Simulation summary

r2SCAN run on VUSe3 (space group Pnma) finished: average on-site force constant of U = 120 N/m, average on-site force constant of V = 115 N/m, average on-site force constant of Se = 109 N/m
HSE06 with spin–orbit coupling run on YB4 (yttrium tetraboride) (space group P4/mbm), hole carriers finished: thermopower S with 1e+18 carriers/cm³ at 900 K = 3 μV/K, thermopower S with 1e+19 carriers/cm³ at 900 K = 3 μV/K, thermopower S with 1e+20 carriers/cm³ at 900 K = 4 μV/K, thermopower S with 1e+21 carriers/cm³ at 900 K = 12 μV/K
r2SCAN+rVV10 and r2SCAN run on SnInO2F (space group P4mm) (remark: signs depend on the cell's orientation) finished: piezoelectric charge coefficient d15 = 50.7 pC/N, piezoelectric charge coefficient d31 = 8.1 pC/N, piezoelectric charge coefficient d33 = -20.8 pC/N
r2SCAN with spin–orbit coupling run on ordered SnSe0.5S1.5 (space group Cm) (remark: The undoped crystal's own electrons and holes change the coefficient by 10 μV/K or more up to 10¹⁸ per cm³ at 900 K, and the second set's often at heavier doping and lower temperature too. Those values hang on the gap, and on giving electrons and holes the same relaxation time. r2SCAN usually makes a gap too narrow. HSE06 gives these bands a gap of 1.79 eV) finished: undoped Seebeck coefficient at 900 K = -454 μV/K
r2SCAN+U and HSE06 run on Al9CrO18B2 (space group P1) (remark: signs depend on the cell's orientation) finished: piezoelectric charge coefficient d11 = 0.1 pC/N, piezoelectric charge coefficient d12 = -0.1 pC/N, piezoelectric charge coefficient d13 = 0.0 pC/N, piezoelectric charge coefficient d14 = -0.1 pC/N, piezoelectric charge coefficient d15 = 0.2 pC/N, piezoelectric charge coefficient d16 = 0.3 pC/N
r2SCAN run on MoZn3N4 (space group Pmn2_1) finished: rms vibrational amplitude of zinc along a single axis at T = 0 K = 0.042 angstrom, rms vibrational amplitude of molybdenum along a single axis at T = 0 K = 0.031 angstrom, rms vibrational amplitude of nitrogen along a single axis at T = 0 K = 0.053 angstrom
r2SCAN+U run on VCa2O3 (space group P-3m1), evaluated at temperature T = 600 K finished: median free path ℓ of the phonons that carry heat = 12 nm, median velocity of the phonons responsible for heat conduction = 4.1 km/s, median phonon lifetime (heat-carrying modes) = 3.0 ps
r2SCAN run on KP4N7 (space group Pnma) finished: phonon contribution to the Helmholtz free energy (T = 50 K) = 110 meV per atom, phonon contribution to the Helmholtz free energy (T = 100 K) = 109 meV per atom, phonon contribution to the Helmholtz free energy (T = 200 K) = 104 meV per atom, phonon contribution to the Helmholtz free energy (T = 298 K) = 93 meV per atom, phonon contribution to the Helmholtz free energy (T = 600 K) = 34 meV per atom, phonon contribution to the Helmholtz free energy (T = 1000 K) = -94 meV per atom
HSE06 run on ordered Ge0.75Si0.25O2 (space group P3_221), O 1s finished: VBM-referenced binding energy (BE) = 527.30 eV
r2SCAN+U run on Th2S3-type titanium sesquioxide finished: cV(298 K) = 0.638 kJ/(kg K)
r2SCAN run on K2C2O4 (space group Pbam) finished: rms vibrational amplitude of potassium along a single axis at T = 0 K = 0.062 angstrom, rms vibrational amplitude of carbon along a single axis at T = 0 K = 0.059 angstrom, rms vibrational amplitude of oxygen along a single axis at T = 0 K = 0.073 angstrom
r2SCAN+U and HSE06 run on AlFeCuO4 (space group P2_1) finished: ν of the strongest IR band = 601 cm⁻¹, integrated intensity of the strongest infrared absorption band = 556 km/mol, total integrated IR intensity = 5322 km/mol, max. polar LO freq. = 791 cm⁻¹